Simulation summary

transition-state theory on r²SCAN+rVV10 gives the reaction butanal → butanal* (bound by its C and its O) on amorphous WO3 with 4.1 OH per nm² (a model of tungsten's native oxide) (1.46 nm² cell, gas at 10 Pa) (remark: this method missed its lab check on sticking probabilities; a higher saddle may lie on the way; an unconfirmed saddle; from a constrained structure, not a true saddle; one patch of a glass that a learned potential made; the product can fall back, so it assumes a further step that takes 1 s; with estimated vibrations) a log10 of net reaction events per site per second at 150 °C, disregarding competing reactions of -8.6, a log10 of net reaction events per site per second at 250 °C, disregarding competing reactions of -9.8, a log10 of net reaction events per site per second at 350 °C, disregarding competing reactions of -10.6 and a log10 of net reaction events per site per second at 450 °C, disregarding competing reactions of -11.1. LAK on r²SCAN geometries predicts that a Ga atom (bonded to 4 O at 1.87 to 1.92 Å) in amorphous InGaZnO₄ quenched at 270 K/ps (defect-free, quenched sample 2) (remark: such values missed their lab check; a learned potential made the glass) has a ⁷¹Ga quadrupolar coupling constant C_Q of 12.8 MHz.